Compound & Space group & Case & Functional & Remark & Work function [eV] \\
\hline
CSi7 & C2/m & (100) surface, 7.5 Å film & vdW-DF-cx & - & 4.77 \\
MoAs2 & Cmc21 & (100) surface, 9.7 Å film & MS1 & - & 4.06 \\
(110)-oriented intermetallic Pt$_{2}$Pd$_{4}$In surface & C2/m & thickness t = 10.7 Å & r2SCAN+SOC & - & 4.79 \\
(0001)-oriented intermetallic La$_{4}$Zn$_{2}$In surface & R$\bar{3}$m & thickness t = 8.4 Å & r2SCAN+SOC & - & 2.31 \\
InGaTe & - & (11-20) film, about 8 Å thick & DFT-r2SCAN & - & 3.85 \\
Pd3Cu7 & C2/m & (100) surface, 6.4 Å film & DFT-PBEsol & doubtful & 4.57 \\
Pt2Au & P-3m1 & (0001) surface, 13.9 Å film & DFT-HSE06 & - & 5.87 \\
YZnRhGe$_{2}$ (yttrium zinc rhodium germanide) & I$\bar{4}$m2 & (100) surface plane, thickness t = 6.0 Å & DFT (LDA) & - & 4.44 \\
(100)-oriented TiAl3-type Ni$_{3}$Ta surface & - & thickness t = 3.6 Å & DFT-HSE06 & - & 4.49 \\
TlCu3Se2 & - & (100) film, about 14 Å thick, with Te for the outermost Se & DFT-r2SCAN & - & 3.79 \\
SrCaAuN (strontium calcium gold nitride) & Cmcm & (001) surface plane, thickness t = 9.8 Å & DFT-r2SCAN & doubtful & 3.04 \\
(110)-oriented Sc$_{3}$Te$_{2}$Se$_{2}$ surface & C2/m & thickness t = 11.1 Å & HISS & - & 3.98 \\
(110)-oriented intermetallic TiPd$_{4}$ surface & I4/m & thickness t = 13.1 Å & DFT-PBEsol & - & 4.54 \\
TiMoC (titanium molybdenum carbide) & R3m & (11$\bar{2}$0) surface plane, thickness t = 4.5 Å & DFT-r2SCAN & - & 3.53 \\
(111)-oriented intermetallic RuIr$_{3}$ surface & Pm$\bar{3}$m & thickness t = 4.4 Å & DFT-PBEsol & - & 5.42 \\
(10$\bar{1}$0)-oriented intermetallic ScPd$_{4}$Ga$_{2}$Al surface & R$\bar{3}$m & thickness t = 6.3 Å & HSE12 & - & 3.89 \\
MgMo2Si2 & P4/mbm & (100) surface, 9.9 Å film & r2SCAN+SOC & - & 4.28 \\
(101)-oriented intermetallic Mg$_{4}$NiCu surface & P4/mcc & thickness t = 6.0 Å & DFT-HSE06 & - & 3.72 \\
ZrTiN2 & I41/amd & (001) surface, 8.8 Å film & DFT-HSE06 & - & 2.07 \\
(010)-oriented intermetallic TiMoAl$_{2}$ surface & Imm2 & thickness t = 8.4 Å & DFT-HSE06 & - & 4.27 \\
(001)-oriented intermetallic PdIn$_{4}$ surface & P4/nbm & thickness t = 11.6 Å & DFT (LDA) & - & 4.05 \\
(010)-oriented intermetallic TaNbMo$_{2}$ surface & Cmm2 & thickness t = 9.2 Å & DFT-r2SCAN & - & 4.64 \\
(110)-oriented Nb$_{2}$Ti$_{2}$CN$_{3}$ surface & P4/mmm & thickness t = 4.3 Å & DFT-HSE06 & - & 2.84 \\
YSc2Ni3 & - & (110) film, about 9 Å thick & DFT-HSE06 & - & 3.30 \\
Zr3TiVN5 & Imm2 & (010) surface, 6.7 Å film & DFT-HSE06 & not the ground state & 2.43 \\
(11$\bar{2}$0)-oriented intermetallic BaRhPd$_{2}$Ga$_{4}$ surface & R$\bar{3}$m & thickness t = 6.4 Å & DFT-PBEsol & - & 3.83 \\
(11$\bar{2}$0)-oriented SnTi$_{4}$PN$_{2}$ surface & P$\bar{6}$m2 & thickness t = 7.8 Å & vdW-DF3-opt2 & - & 3.95 \\
CaLaCo4P4 & P4/mmm & (101) surface, 10.6 Å film & DFT-PBEsol & - & 4.57 \\
(010)-oriented orthorhombic CoSe$_{2}$ surface & Pnnm & thickness t = 17.2 Å & DFT-PBEsol & - & 5.10 \\
Hf2Nb3C2N3 & C2/m & (100) surface, 4.6 Å film & DFT-r2SCAN & - & 4.69 \\
ScAs (scandium arsenide) & - & thin film exposing the (001) face, thickness ≈ 14 Å, Lu substituted for the outermost Sc & DFT-PBEsol & - & 4.16 \\
Sr$_{3}$Au$_{2}$Ge$_{2}$ (strontium gold germanide) & C2/m & (001) surface plane, thickness t = 14.5 Å & optPBE-vdW & - & 3.15 \\